Calculations on a C atom (bonded to H, 2 C and Ru; one of 10 alike) of intact adsorbed RuCp2 on amorphous HfO2 with 6.7 F per nm² (coverage 0.84 per nm²) with HSE06 ΔSCF on r²SCAN+rVV10 geometries (remark: not checked against measurements; one small patch, and a learned potential made the glass; the surface is metastable, as it has a lower form) yield a core-level C 1s binding-energy shift (relative to C bonded to H, 2 C and Ru in gaseous RuCp2) of 0.44 eV.
Calculations on Sb incorporated on the C sublattice in Si2CN4 in Aea2 with DD-RSH-CAM yield a distance between Sb and its nearest neighbor N in the +1 charge state of 1.94 angstrom, a Δr(Sb) from the lattice site, q = +1 of 1.44 angstrom, a distance between Sb and its nearest neighbor N in the 0 charge state of 1.93 angstrom, a Δr(Sb) from the lattice site, q = 0 of 1.05 angstrom, a distance between Sb and its nearest neighbor N in the -1 charge state of 1.88 angstrom and a Δr(Sb) from the lattice site, q = -1 of 0.93 angstrom.
With LAK on r²SCAN geometries, we obtain for an O atom (bonded to 2 Ga and 1 Zn at 1.84 to 1.99 Å) in amorphous In-Ga-Zn oxide (In:Ga:Zn = 1:3:6) (defect-free, quenched sample 7) (remark: such values missed their lab check; a learned potential made the glass) a ¹⁷O quadrupole coupling constant (C_Q) of 4.82 MHz.
With r²SCAN+rVV10, we obtain for the etch step (*O)3Si(OH) + HF(g) → (*O)2SiF(OH) + *OH (HF breaking the Si-O back bond) on hydroxylated α-quartz SiO2(10-10) with 7.6 vicinal silanols nm⁻² (1.31 nm² cell) a zero-point energy correction to the barrier relative to the adsorbed reactant of -0.03 eV, a ZPE correction to the transition-state energy relative to the separated reactants of 0.06 eV, a ZPE correction to E_ads (before reaction) of 0.08 eV and a change in zero-point energy from the separated reactants to the product of 0.11 eV.
Calculations on AlI3 adsorbed on Al-terminated Al3Ti(110) precovered with 3.6 CH3CH(CH3)O per nm² (1.4 nm² cell) with optB88-vdW//rev-vdW-DF2 (remark: the same calculation in rev-vdW-DF2 missed its lab check on clean surfaces; the layer rearranges into a higher form than its reference, and a lower one may exist; an adsorbed state may be short-lived; it may split as it lands) yield a binding energy to the surface (negative if bound) of -1.07 eV and an E_ads − E_ads(clean surface), positive if weaker of 1.30 eV.
With PBEsol on rescaled r²SCAN geometries, we obtain for a single H atom inserted into amorphous TaC (in one cell, at the highest saddle of the easiest endless path, with nearby atoms C 1.76, Ta 1.83, Ta 1.92 Å away, without zero-point energy) (remark: not checked against measurements; for H in metallic glasses such barriers are mostly above the measured ones; a learned potential made the glass) a permeation activation energy (per atom, referenced to gas-phase H2) of 0.79 eV and an energy barrier to diffusion E_diff of 1.26 eV.
Calculations on a Be–vacancy defect pair (Be_Ga–Vac_As) in zinc-blende GaAs in F-43m (charge 0, Cs symmetry) with RPBE at r²SCAN's lattice yield a mean bond length d_Be–As from the defect Be to its 3 nearest As atoms (64-atom host supercell, 1×1×1 k-mesh) of 2.199 angstrom.
With r2SCAN, we obtain for vacancy-assisted Sn migration in MoN in Pnma (on Mo's site, paired with a vacancy of Mo, axes b < c < a) (remark: a structure wasn't relaxed in its final electronic state) a net Bader charge of the Sn atom in the transition state of 1.63 e, a magnetic moment of Sn at the transition state of 0 Bohr magnetons, a relaxation volume at the saddle point of 5.2 Å3, a shortest Sn–N separation in the transition-state geometry of 2.19 angstrom and a shortest Sn–Mo separation in the transition-state geometry of 2.66 angstrom.